Computed values

quartz-type GeO<sub>2</sub>, diffusion of the Cl<sub>O</sub>-V<sub>O</sub> complex, path: the lowest for long-range travel along one line, charge +1 by DFT-PBEsol (remark: not checked against measurements) => migration barrier 3.05 eV
CCH2CH2CCCHCHC adsorbed on Ir(111) by optB88-vdW//rev-vdW-DF2 (remark: the same calculation in rev-vdW-DF2 missed its lab check) => energy of formation from CH<sub>4</sub>(g) and H<sub>2</sub>(g) 6.93 eV
Ge(100)-(2×1):H with one H bonded to each Ge of every dimer, band of the bend of GeH bonded to three Ge (8 modes per cell) at the reacting site after the step Ge-H* + Hf(NEtMe)4 → Ge-Hf(NEtMe)3* + HNEtMe, 1.3 nm² cell by r²SCAN+rVV10 (remark: the product may have lower forms) => lowest harmonic frequency in the band 540 cm^-1, highest harmonic frequency in the band 583 cm^-1
loss of H⁺ from [P(OH)<sub>4</sub>]⁺ to give [PO(OH)<sub>3</sub>] in water by PBE0-D3(BJ)/SMD//B3LYP-D4 with no outer waters and a literature proton hydration energy (remark: the same calculation in ωB97M-V/SMD missed its lab check; the method's mean absolute error on like measurements is 4.1 log units) => acid ionization constant (pK_a) at 25 °C -9.8
one V atom on unsupported monolayer h-BN with a di-vacancy defect, where it lands by r²SCAN+rVV10 (remark: this method missed its lab check) => d<sub>⊥</sub> from the sheet mid-plane 0.88 angstrom
the gas-phase reaction PCl2(NHMe) → PCl2 + NHMe by r²SCAN-D4//PBE0-D3(BJ) (remark: not checked against measurements) => BDE at 298 K 297.1 kJ mol⁻¹
the gas-phase ion-pair formation e⁻ + ScCl3(AsH3) → ScCl2(AsH3)⁺ + Cl⁻ + e⁻ by ωB97M-V//ωB97X-D3(BJ) (remark: not checked against measurements) => 0 K thermochemical threshold energy 7.97 eV
InGaZnO<sub>4</sub> (amorphous, quench rate = 3 K/ps), O atom (bonded to 1 In, 1 Ga and 1 Zn at 1.86 to 2.08 Å), defect-free, quenched sample 3 by HSE06 on r²SCAN geometries (remark: such values missed their lab check; a learned potential made the glass) => ¹⁷O quadrupole coupling constant (C_Q) 4.53 MHz
bond-breaking step that turns adsorbed CH<sub>2</sub>OH into adsorbed CHOH plus hydrogen adatom on Co/Si-terminated CoSi(100) by rev-vdW-DF2 (remark: this method missed its lab check) => E<sub>TS</sub> − E<sub>IS</sub>, with the adsorbed reactant as initial state 0.47 eV
the reaction RhCp(CO)2(g) + 10 HCOOH(g) → Rh(s) + 17 CO(g) + 15/2 H2(g) + 5 H2O(g) by CCSD(T) with measured sublimation enthalpies => enthalpy of reaction at 298 K 8.37 eV
amorphous Ga-Zn oxide (Ga:Zn = 2:1), Zn atom (neighbours O at 1.94, 1.98, 2.05, 2.22 and 2.27 Å; nearest metal Ga at 3.12 Å; 3.34 Å from the defect) at an O vacancy holding one H (charge 0; as H on metal; the missing O was bonded to 2 Ga and 1 Zn; nearest metals Ga at 1.6 Å, Ga at 1.8 Å, Zn at 2.1 Å, Ga at 3.2 Å and Ga at 3.3 Å) by LAK on r²SCAN geometries (remark: not checked against measurements; a learned potential made the glass; the isotropic part lacks core polarization; this form is never the stable one in HSE06) => ⁶⁷Zn Fermi contact coupling constant 13.3 MHz, smallest-magnitude principal value of the ⁶⁷Zn hyperfine tensor 11.9 MHz, intermediate-magnitude ⁶⁷Zn A-tensor principal component 12.5 MHz, principal ⁶⁷Zn hyperfine coupling constant of largest magnitude 15.4 MHz
Be-doped GaN (P63mc, 1.39% of Ga sites substituted, 6.1×10²⁰ cm⁻³), periodic array of neutral dopants, at the undoped r2SCAN lattice, no spin-orbit coupling by TASK on r²SCAN geometries (remark: not checked against measurements) => free holes per dopant 1
vacant Si site near the SiO<sub>2</sub>/Si(001) interface (structural model 3), 3.3 Å into the Si from interface 2, at a site bonded to 4 Si, Fermi level at the VBM of Si, against Si by HISS (remark: one site in one model; the defect moves or rebonds away from this site; a nearby site is lower; not checked against measurements) => formation energy, charge state +1 2.44 eV
rutile TiO<sub>2</sub> supercell (16 formula units) containing 1 oxygen vacancy and 2 Al substituting for Ti, lowest arrangement found, (101) film strained 50% of the way to the lattice of SnO2, space group P1, the ideal rutile cell's axes by DFT-PBEsol (remark: not checked against measurements; the rutile cell can't hold a distortion that may lower it; for one orientation of the dopants; undoped rutile TiO2 comes out much too soft; includes local shifts around the defects) => average a-axis polar displacement of titanium atoms 0.011 angstrom, average polar displacement of Ti along b 0.022 angstrom, average c-axis polar displacement of titanium atoms 0.060 angstrom
a-In-Ga-Zn-O (In:Ga:Zn = 1:2:1) containing an O_i defect, at a site where it rests at charge 0 as a peroxide ion, with O bonded to Zn at 2.03 Å, In at 2.17 Å, and O bonded to In at 2.18 Å, In at 2.25 Å, In at 2.52 Å by DD-PBE0 (remark: a learned potential made the glass; not checked against measurements, and a related check on crystals missed; a single hole may be bound too weakly; one site in one model) => effective electron–electron correlation energy U -0.43 eV
Mo(110)-(2×1)-O (θ = 1/2, 3-fold hollow sites), Cl atom (in ClH2Si; bonded to Si) of reacted SiH2Cl2 (split into ClH2Si (on O) and Cl (on Mo)), coverage 0.89 per nm² by r²SCAN ΔSCF on r²SCAN+rVV10 geometries (remark: not checked against measurements; other products may be lower) => Cl 2p3/2 core-electron binding energy shift (ΔCEBE) relative to Cl bound to Si in an isolated SiH<sub>2</sub>Cl<sub>2</sub> molecule once the adsorbate-free substrate's work function is added -1.32 eV, Cl 2p3/2 BE shift, initial-state part (adsorbate-free surface WF added, reference: Cl bonded to Si in gas-phase SiH<sub>2</sub>Cl<sub>2</sub>) 0.66 eV, Cl 2p3/2 BE shift due to final-state effects, referenced to Cl bound to Si in SiH<sub>2</sub>Cl<sub>2</sub> vapor (WF of the adsorbate-free surface added to the BE) -1.98 eV